DFT results

[HSEsol] Mn2SeTe (space group Cm): maximum atom-resolved spin moment = 4.378 Bohr magnetons